{"formula": "hexagonal FeB3", "sg": "P-6m2", "case": "dilute solid solution of copper", "xc": "r2SCAN", "solution energy of Cu on the B site [eV]": 2.87, "ΔH_sol(Cu on B site) at saturation [eV]": 2.87, "misfit volume of substitutional copper on the boron sublattice [Å3]": 7.4}